First-principles data

According to GGA-PBEsol, the (11$\bar{2}$0) facet of InGa$_{3}$P$_{3}$As [R3m] (4.0 Å film) has a surface energy per unit area of 0.56 J/m2. According to SevenNet-l3i5 (machine-learned potential), the (11-20) surface of Y2PdSe [R-3m] (7.9 Å film) has a surface energy per unit area of 0.73 J/m2. At the r2SCAN+SOC level, the (100) surface of ZrAu3 [Pmmn] (9.6 Å film) (remark: doubtful: it includes the strain energy of another functional's geometry) shows a surface energy per unit area of 1.41 J/m2. According to r2SCAN+D3(BJ)-ATM+SOC, the (110) surface of K3BAs2 [C2/c] (19.0 Å film) (remark: doubtful: it includes the strain energy of another functional's geometry) has a surface energy per unit area of 0.32 J/m2. According to r²SCAN, the (010) facet of Sn$_{5}$Se$_{4}$ [P2$_{1}$/c] (5.7 Å film) (remark: doubtful: it includes the strain energy of another functional's geometry) has a surface energy per unit area of 0.34 J/m2. At the SOGGA level, the (001) facet of FeCo$_{2}$ [C2/m] (7.9 Å film) (remark: doubtful: it includes the strain energy of another functional's geometry) shows a surface energy per unit area of 3.18 J/m2. According to PBEsol+D3, the (100) facet of RbLiBr$_{2}$ [Immm] (4.3 Å film) (remark: doubtful: it includes the strain energy of another functional's geometry) has a surface energy per unit area of 0.27 J/m2. According to r2SCAN+SOC, the (001) facet of SrCa$_{2}$Ir [Cmcm] (18.4 Å film) (remark: doubtful: it includes the strain energy of another functional's geometry) has a surface energy per unit area of 0.49 J/m2. At the LDA level, the (001) facet of NbNi$_{2}$ [I4/mmm] (15.6 Å film) (remark: doubtful: it includes the strain energy of another functional's geometry) shows a surface energy per unit area of 2.81 J/m2. According to GGA-PBEsol, the (10$\bar{1}$0) facet of TaNiSi [P$\bar{6}$2m] (15.9 Å film) has a surface energy per unit area of 3.04 J/m2. According to PET-MAD-S 1.6 (machine-learned potential), the (100) surface of AgBiSTe [P4/nmm] (9.4 Å film) has a surface energy per unit area of 0.13 J/m2. At the BEEF-vdW level, the (001) facet of Cs$_{4}$RuO$_{4}$ [I4/m] (5.9 Å film) (remark: not the ground state; doubtful: it includes the strain energy of another functional's geometry) shows a surface energy per unit area of 0.19 J/m2.